DFT results

With vdW-DF-cx, we obtain for a Cd_Ga center (site 2 of 2) in ScGa₂AlO₆ (space group R3) (1 in 8) (remark: doubtful: it includes the strain energy of another functional's geometry) a substitution energy of 4.1 eV.
Calculations on a Lu_Yb center in orthorhombic YbH₂ (1 in 16) with MACE-MPA-0 (machine-learned potential) yield a substitution energy of 0.0 eV.
Calculations on an Y_Th center in ThGa₂ (space group P6/mmm) (1 in 8) with MACE-MPA-0 (machine-learned potential) yield a substitution energy of 0.0 eV.
With r2SCAN+rVV10, we obtain for Mn substituting for Mo in NbMoAl10 (space group R-3) (1 in 4) (remark: doubtful) a substitution energy of 0.9 eV.
With SevenNet-l3i5 (machine-learned potential), we obtain for Si substituting for Al (site 3 of 3) in InAlPSb (space group P1) (1 in 6) a substitution energy of 1.2 eV.
With DFT-r2SCAN, we obtain for an O_N center (site 6 of 8) in GeSi₅N₈ (space group Pm) (1 in 16) (remark: doubtful: it includes the strain energy of another functional's geometry) a substitution energy of 1.3 eV.
Calculations on Al substituting for In in InSb (space group P3m1) (1 in 18) with PET-OMat-S (machine-learned potential) yield a substitution energy of 0.0 eV.
Calculations on an As_Si center (site 4 of 9) in GeSi₉C₄ (space group Cm) (1 in 18) with DFT-PBEsol (remark: doubtful: it relaxed to a cell whose proportions differ from the given one's by over 8%) yield a substitution energy of 0.8 eV.
With MACE-MPA-0 (machine-learned potential), we obtain for a S_Se center (next to 3 W) in WMo₃Se₂Te₆ (space group P3m1) (1 in 6) (remark: doubtful: it includes the strain energy of another functional's geometry) a substitution energy of -0.1 eV.
Calculations on a Ge_N center (site 1 of 6) in Ga₅AlN₆ (space group P3m1) (1 in 24) with DFT-PBEsol yield a substitution energy of 5.6 eV.
With DFT-r2SCAN, we obtain for an Al_Ge center in Sn₃Ge₂SiN₈ (space group Imm2) (1 in 4) a substitution energy of -1.7 eV.
With MACE-MPA-0 (machine-learned potential), we obtain for a Pt_Ni center in NiCuAl (space group P3m1) (1 in 9) a substitution energy of -0.8 eV.
Calculations on As substituting for Se in NbSSe (space group P-3m1) (1 in 8) with PBE+D3(BJ) yield a substitution energy of 1.7 eV.
Calculations on an Al_Ga center in BaLaGaO₄ (space group P2₁2₁2₁) (1 in 4) with DFT-PBEsol (remark: doubtful: it includes the strain energy of another functional's geometry) yield a substitution energy of -2.7 eV.
With PET-OMat-S (machine-learned potential), we obtain for an I_Te center (site 1 of 3) in a sheet of Sb₄S₃Te₃ (1 in 6) a substitution energy of 0.0 eV.
Calculations on O substituting for N (next to 4 Hf and 2 Zr) in Hf3ZrN4 (space group Pm-3m) (1 in 16) with DFT-r2SCAN (remark: doubtful) yield a substitution energy of -1.1 eV.